Ca2Si2Sb3P (C2) by r²SCANh → cell volume per atom 28.4 Å³ per atom
Nb₄BeC₂ (niobium beryllium carbide) (Cmcm) by r2SCAN → cell volume per atom 13.1 Å³ per atom